* NbSi₂Ta [P-6m2]: r²SCAN formation energy 0.14 eV/atom
* RuMo3N4 [P-6m2]: r²SCAN formation energy -0.14 eV/atom
* AlCNbW [P6₃mc]: r²SCAN formation energy -0.33 eV/atom
* GaAlSb2 [C222]: PBE+rVV10L formation energy 0.03 eV/atom